First-principles data

Y3Pd4 in R-3, +4.5% uniaxial strain along [0001] / DFT-LDA / atomic volume: 19.6 Å³ per atom
Ga3SbAs2 in P3m1 / GGA-PBEsol / atomic volume: 24.7 Å³ per atom
As3Sb in Pm, at 2 GPa / PBE+D3(BJ) / atomic volume: 22.5 Å³ per atom
Tl2NCl in Pmn21 / DFT-LDA / atomic volume: 22.6 Å³ per atom
TiVSi2 in Pmm2, +2.4% biaxial strain in the (010) plane / GGA-PBE / atomic volume: 14.2 Å³ per atom
stage-1 LiC6 / WC / atomic volume: 8.7 Å³ per atom
Nb3Mo3Co7 in R3m, +2% uniaxial strain along [0001] / DFT-LDA / atomic volume: 12.5 Å³ per atom
CoNi3Si8 in C2/m, +0.5% uniaxial strain along [010] / PET-MAD-S 1.6 (machine-learned potential) / atomic volume: 12.8 Å³ per atom